Calculated properties

| formula | system | theory | Bader charge on the reacting Mo atom in the transition state [e] | Bader charge on the reacting C atom in the transition state [e] | Bader charge on the reacting H atom in the transition state [e] |
|---|---|---|---|---|---|
| clean molybdenum (110) surface | reaction Ru(C6H6)(chd) → C12H13Ru* + H* (by C-H scission; Ru(C6H6)(chd) = (benzene)(1,3-cyclohexadiene)ruthenium), 1.12 nm² supercell | r2SCAN+rVV10 | 0.46 | -0.38 | -0.21 |